[PBEsol] P at the Σ7 (321)[-111] symmetric tilt grain boundary in fcc Cu, one solute atom per 0.96 nm² (remark: the same calculation in r2SCAN missed its lab check): segregation energy at the preferred site with respect to the substitutional position in bulk Cu (negative = exothermic) = -0.85 eV